First-principles data

crystal; symmetry; functional; remark; result
PNH3F5; #14; r²SCAN+rVV10; -; cell volume per atom 9 Å³/atom
AgGeTeO6; #15; r2SCAN meta-GGA; -; stiffness coefficient c46 -3.6 GPa
Zr6RhAu; #200; r2SCAN meta-GGA; -; ΔH_f -0.3 eV/atom
LaNi4Si; #65; r2SCAN meta-GGA; -; "450 nm reflectance 51 %; 550 nm reflectance 58 %; 633 nm reflectance 60 %; 650 nm reflectance 62 %"
Sc3IrGe3; #63; r2SCAN meta-GGA; -; "minimum Ir–Ge interatomic distance 2.49 Å; first-neighbor distance r(Ge–Ge) 2.51 Å; minimum Sc–Ge interatomic distance 2.70 Å"
K2LiUBr6; #225; r²SCAN+U; -; "formation energy relative to the convex hull 82 meV/atom; mass density 3.85 g/cm^3"
NbV4W; #216; r2SCAN meta-GGA; -; ΔH_f -0.1 eV/atom
YZr3F15; C2/c; r2SCAN meta-GGA; -; "minimum Zr–F interatomic distance 1.99 Å; minimum Y–F interatomic distance 2.23 Å"
TiTaN; Pnma; r2SCAN meta-GGA; -; ΔH_f -1.3 eV/atom
Cs3ErSc2Te6; #12; r²SCAN+rVV10; 4f levels left out; "formation energy relative to the convex hull 4 meV/atom; mass density 5.41 g/cm^3; ΔE_f with SOC -1.521 eV/atom"
AgZr2F11; #72; r2SCAN meta-GGA; -; "formation energy relative to the convex hull 100 meV/atom; crystal binding energy relative to isolated atoms 4.83 eV/atom; mass density 3.99 g/cm^3"
MgCdTe2; #8; r²SCAN+rVV10; -; "hole eff. mass (b direction) 0.57 mₑ; hole effective mass at 17° from the normal to the ab plane 0.83 mₑ; m* of holes at 17° from the a-axis 1.1 mₑ"
C12H16Br2MnN8; #15; r²SCAN+rVV10; -; m_e* 4.80 mₑ
TiNi2Pd; #123; r2SCAN meta-GGA; -; "EFG tensor eigenvalue V_zz for Ti 0.02 ×10²¹ V/m²; EFG tensor eigenvalue V_zz for Ni -3.66 ×10²¹ V/m²; (V_xx − V_yy)/V_zz at the Ni site 0.63; Ni quadrupolar coupling constant C_Q (absolute value) 14.3 MHz; highest Ni NQR frequency 7.62 MHz; EFG tensor eigenvalue V_zz for Pd -7.05 ×10²¹ V/m²"
Ca6Pt5Ag; Cmmm; r2SCAN meta-GGA; -; "450 nm reflectance 56 %; 550 nm reflectance 67 %; 633 nm reflectance 74 %; 650 nm reflectance 75 %"
NH4Te2·NH3; #1; r²SCAN+rVV10; -; "unscreened Drude plasma energy 3.12 eV; minimum Drude plasma frequency over polarization directions 0.42 eV; position of the lowest plasmon resonance 9.30 eV; interband absorption onset energy 1.45 eV; fraction of incident sunlight absorbed by an opaque specimen 74 %; luminous transmittance T_lum for a 10 nm thin film 65 %"